Computed values

perovskite BaTiO3 with 1 C for Ti in 8 formula units, stress-free, space group R3m | r2SCAN+rVV10 (remark: not checked against measurements; functionals give different forms of the perovskite cell) | average bond length at the Ba sites: 2.837 angstrom | minimum first-shell bond length R_min of Ba: 2.667 angstrom | effective CN of Ba atoms: 11.7 | maximum displacement d_max of Ba from its ideal site: 0.34 angstrom | average bond length at the Ti sites: 1.924 angstrom | minimum first-shell bond length R_min of Ti: 1.716 angstrom
perovskite BaZrO3 supercell of 8 formula units with 1 Zr replaced by Ca and 1 O removed, most stable configuration found, stress-free, Pm symmetry | r2SCAN+rVV10 (remark: not checked against measurements) | average bond length at the Ba sites: 2.944 angstrom | minimum first-shell bond length R_min of Ba: 2.732 angstrom | effective CN of Ba atoms: 10.9 | maximum displacement d_max of Ba from its ideal site: 0.09 angstrom | average bond length at the Zr sites: 2.092 angstrom | minimum first-shell bond length R_min of Zr: 1.891 angstrom